First-principles data

In the lab, Mo1 N1 (phase not stated) shows a formation enthalpy of -17 kcal/mol. When Mo1 N1 in P6_3/mmc, #194 is calculated with DFT (r2SCAN), the formation energy from the elements is -0.50 eV atom⁻¹.
We ran DFT (PBE) on Hf1 O6 Pb2 Sn1 in P4/mmm, #123 and found that its formation energy from the elements is -1.87 eV atom⁻¹.
We ran BLYP on PbRu2ZrO6 in P4/mmm (remark: doubtful: it includes the strain energy of another functional's geometry) and found that its formation energy from the elements is -1.26 eV atom⁻¹.
When Al2 S1 Te1 in Fmmm, #69 is calculated with PET-MAD-S 1.6 (machine-learned potential), the formation energy from the elements is -0.40 eV atom⁻¹.
We ran DFT (PBEsol) on Ni3Pt in R-3m and found that its formation energy from the elements is 0.04 eV atom⁻¹.
We ran SevenNet-0 (machine-learned potential) on Cd2Hg2ZnTe5 in R3m and found that its formation energy from the elements is -0.36 eV atom⁻¹.
We ran DFT (LDA) on Ni1 Ru5 Ta2 Ti2 in P4mm, #99 (remark: doubtful: it includes the strain energy of another functional's geometry) and found that its formation energy from the elements is -0.42 eV atom⁻¹.
When Pb7 S4 Se4 Sn1 in Cmmm, #65 is calculated with DFT (PBEsol), the formation energy from the elements is -0.52 eV atom⁻¹.
When Ta3Nb3CN5 in Cm is calculated with PET-OMAD-S (machine-learned potential), the formation energy from the elements is -1.22 eV atom⁻¹.
When Al1 Se4 Ta1 in I4_1md, #109 is calculated with DFT (LDA) (remark: doubtful: it includes the strain energy of another functional's geometry), the formation energy from the elements is -0.58 eV atom⁻¹.
We ran DFT (LDA) on SnSi11 in C2 and found that its formation energy from the elements is 0.04 eV atom⁻¹.
We ran vdW-DF-cx on Ga1 In1 O6 Sc2 in P1, #1 (P1 ordering, 50% unlike pairs) (remark: doubtful: it includes the strain energy of another functional's geometry) and found that its formation energy from the elements is -2.72 eV atom⁻¹.
We ran revPBE on Li2 Nb1 O6 Ta1 in R-3, #148 (remark: doubtful: it includes the strain energy of another functional's geometry) and found that its formation energy from the elements is -2.54 eV atom⁻¹.
When Bi1 Sb1 Sc6 in P-6m2, #187 is calculated with DFT (PBE), the formation energy from the elements is -0.41 eV atom⁻¹.
We ran DFT (PBEsol) on Hf2 N3 Ti1 in P-3m1, #164 (remark: doubtful: it includes the strain energy of another functional's geometry) and found that its formation energy from the elements is -1.94 eV atom⁻¹.
We ran MACE-MPA-0 (machine-learned potential) on Hg1 S1 Te1 Zn1 in P3m1, #156 and found that its formation energy from the elements is -0.36 eV atom⁻¹.